| Formula | Symmetry | Case | Theory | Remark | Result |
|---|---|---|---|---|---|
| the gas-phase dissociative electron attachment e⁻ + LaEt3 → LaEt2⁻ (rearranged) + C2H5 | - | - | B2GP-PLYP-D3(BJ)//ωB97X-D3(BJ) | not checked against measurements | thermochemical onset at 0 K 2.08 eV |
| vacancy-compensated Mg-doped Hf<sub>0.25</sub>Zr<sub>0.75</sub>O<sub>2</sub> (monoclinic, P21/c) with 6.25% Mg on cation sites and 3.12% vacancies on O sites | - | fully relaxed Zr<sub>23</sub>Hf<sub>7</sub>Mg<sub>2</sub>O<sub>62</sub> supercell, one special quasi-random structure | HSE06 on r2SCAN+rVV10 geometries | not checked against measurements | relative energy with respect to the ferroelectric Pca2_1 phase -65.1 meV per formula unit |
| ordered Hf<sub>0.5</sub>Zr<sub>0.5</sub>O<sub>2</sub> | Pc | C-on-O substitution next to an Al-on-Hf substitution, polar orthorhombic phase, Hf and Zr in alternate (001) planes, charge 0, spin 1/2, on the O site with 2 Hf and 1 Zr at a mean 2.11 Å, about C1 symmetry, nucleus: O with 1 Hf at 2.03 Å and 2 Zr at 2.04 to 2.13 Å, 3.06 Å from the atom with the most spin | r2SCAN on HSE06 geometries | - | ¹⁷O NQCC -0.75 MHz; Voronoi atomic spin population ρ 0.017 electrons |
| a single Cu adatom on Pt(111) under 1.5% of biaxial tension | - | - | transition-state theory on RPBE with PBEsol's prefactor | not checked against measurements | single-path hopping rate in the most favorable direction at 25 °C 3.2e+09 s⁻¹; single-path hopping rate in the most favorable direction at 100 °C 1.2e+10 s⁻¹; single-path hopping rate in the most favorable direction at 250 °C 5.7e+10 s⁻¹ |
| amorphous oxide with a metal composition of In:Ga:Zn = 1:4:1 | - | O atom (bonded to 2 In and 1 Zn; 3.84 Å from the defect) at an O vacancy holding one H (charge -1; as H on metal; the missing O was bonded to 2 Ga and 1 Zn; nearest metals Zn at 1.6 Å, Ga at 1.7 Å, Ga at 1.9 Å, Ga at 3.2 Å and Ga at 3.2 Å) | r2SCAN | such values missed their lab check; a learned potential made the glass; metals trap two of the electrons, and in HSE06 such forms are almost never as stable as charge +1 | oxygen-17 quadrupolar coupling C_Q 5.57 MHz; asymmetry parameter η of the electric field gradient tensor 0.46 |
| gaseous Co(SiClF2)(tmeda)Cl | - | tmeda: tetramethylethylenediamine | ωB97M-V//ωB97X-D3(BJ) | - | ΔE(doublet − quartet) 42.5 kJ mol⁻¹ |
| uncovered GaAs (110) crystal face | - | etch step (*As)2(*AsH)GaCl → the surface without it + GaCl(g) (GaCl leaving; once the site has reacted with 1 HCl), simulation cell of 1.35 nm² | HSE06-D3(BJ)//r2SCAN+rVV10 | a structure isn't fully relaxed; it's only for a move to another site; its electronic state is in doubt; its k-points omit Γ, so the gap may be too wide; the saddle may be that of another motion | calculated transition-state bandgap of the thin slab with surface states 0.41 eV |
| amorphous SiO<sub>2</sub> with 4.1×10¹⁴ OH/cm² | - | reaction O-H* + O-NbF4* → (O)2NbF3* + HF (later ligand exchange; following O-H* + NbF5 → O-NbF4* + HF; the grafted Nb is bonded to one O and one OH of the surface), A = 1.45 nm² per surface cell | transition-state theory on ωB97M-V//r2SCAN+rVV10 with a CCSD(T) cluster correction | r2SCAN+rVV10 missed its lab check on barriers; a lower path may exist; one patch of a glass that a learned potential made; the products lie above the transition state; the saddle may be that of another motion | log10 of the rate constant in s⁻¹ at 100 °C -0.7; log10 of the rate constant in s⁻¹ at 200 °C 2.4; log10 of the rate constant in s⁻¹ at 300 °C 4.4; log10 of the rate constant in s⁻¹ at 400 °C 5.8 |
| monoclinic HfO2(010) between Pt(111) electrodes | - | Hf atom (bonded to 5 O at 1.99 to 2.22 Å, 1 H at 2.31 Å and 1 Pt at 3.00 Å; bonded to the added H; 3.0 Å into the monoclinic HfO2(010) from the electrode's outer plane) at H on O's site (1.7 Å into the monoclinic HfO2(010) from the electrode's outer plane) in a stack | PBEsol ΔSCF on r2SCAN geometries | atoms' shifts narrowly missed their lab check; one small model of the interface; the oxide's binding energies are probably too high | Hf 4f BE shift vs. HfF<sub>4</sub>(g) (solid from E<sub>F</sub>, gas from E<sub>vac</sub>) -8.93 eV |
| O interstitial close to the Si(111)/SiO<sub>2</sub> interface | - | 0.6 Å into Si, measured from interface 1, 2 Si bonds (q = 0), 2 Si bonds (q = -2) | HSE06 | one site in one model; one charge is only metastable; its rebonding leaves an atom further out short of a bond; this method missed its lab check; includes rebonding | ΔQ (0/-1) 13.0 amu^½ Å |
| amorphous Ga-Zn-O with Ga:Zn = 5:1 | - | Ga atom (neighbours O at 1.82, 1.84, 1.87 and 1.93 Å; nearest metal Ga at 3.03 Å; 3.8 Å from the defect) at an O vacancy holding one H (charge 0; as H on metal; the missing O was bonded to 3 Ga; nearest metals Ga at 1.8 Å, Ga at 1.9 Å, Ga at 2.5 Å, Ga at 3.0 Å and Zn at 3.0 Å) | LAK on r2SCAN geometries | a learned potential made the glass; this form is never the stable one in HSE06 | atomic s spin population ρ<sub>s</sub> in the PAW sphere -0.002 electrons; p-orbital spin population in the atom's PAW sphere -0.002 electrons; d-projected spin population within the atomic PAW sphere 0.001 electrons |
| α-Al2O3 | R-3c | Hf on Al's site next to Hf on Al's site, charge -1, spin 1/2, about Ci symmetry, nucleus: Al with 6 O at 1.83 to 1.99 Å, 3.23 Å from the atom with the most spin, mean of 2 alike | HSE06 | - | ²⁷Al quadrupolar coupling constant -4.17 MHz; η<sub>Q</sub> 0.46; Voronoi atomic spin population ρ 0.007 electrons; s contribution to the site's PAW-sphere spin magnetisation 0.002 electrons; p-orbital spin population in the atom's PAW sphere -0.001 electrons; d-orbital spin population in the atom's PAW sphere 0.002 electrons |
| clean diamond(100) in the symmetric-dimer (2×1) structure | - | surface C atom (bonded to H and 3 C; 0.1 Å above the adsorbate-free surface's top heavy atom) beside reacted AlMe2Cl (split into CH2AlCl (on C), CH3 (on C) and H (on C)), surface coverage 0.99 nm⁻² | r2SCAN ΔSCF on r2SCAN+rVV10 geometries | its lab check passed, but had no case like this; other products may be lower | C 1s BE (vs. E<sub>vac</sub> of the adsorbate-free surface, one-point calibration to experiment) 290.44 eV; C 1s binding energy shift relative to the substrate peak -0.52 eV; initial-state contribution to the substrate-referenced carbon 1s binding-energy shift -0.67 eV; final-state relaxation term in BE(C 1s) − BE(substrate C 1s) 0.15 eV |
| 4H-SiC | P6<sub>3</sub>mc | F at an interstitial site next to a Mg-on-Si substitution, at the h site of Si, total magnetic moment 1 μ_B for q = -2 and 0 μ_B for q = -3 | r2SCAN | one charge is never the lowest (negative U); the pair isn't bound at some charges; the carrier changes its orbital on the way; from an extrapolated curve; such barriers missed their lab check, and real ones can be far lower | E<sub>b</sub>,p (classical, CC diagram, q = -3 before capture) 1.28 eV |
| amorphous In-Ga-O with In:Ga = 2:1 | - | In atom (bonded to 6 O; 2.89 Å from the defect) at interstitial H (charge -1; as a hydroxyl; nearest metals In at 2.4 Å, In at 2.5 Å, In at 2.5 Å, In at 2.9 Å and Ga at 3.2 Å) | LAK on r2SCAN geometries | such values missed their lab check, which had only other elements; a learned potential made the glass; it may ionize in a larger cell; metals trap two of the electrons, and in HSE06 such forms are almost never as stable as charge +1; includes a lasting rearrangement of the glass | ¹¹⁵In C_Q -306 MHz |
| product complex (PC) for the ligand exchange IrCl3(g) + SiH2Cl2(g) → IrHCl2(g) + SiHCl3(g) | - | triplet multiplicity | PBE0-D3(BJ)//ωB97X-D3(BJ) | not checked against measurements; strong spin-orbit coupling is left out | enthalpy change from the free reactants at 298 K -130.3 kJ mol⁻¹ |